First-principles data

DD-RSH-CAM gives substitutional molybdenum on the boron site (Mo_B) in c-BN a nearest-neighbour Mo–N distance, charge state +2 of 1.81 Å, an off-centre displacement of the Mo atom at charge +2 of 0.04 Å, a nearest-neighbour Mo–N distance, charge state +1 of 1.85 Å, an off-centre displacement of the Mo atom at charge +1 of 0.02 Å, a nearest-neighbour Mo–N distance, charge state 0 of 1.84 Å and an off-centre displacement of the Mo atom at charge 0 of 0.13 Å.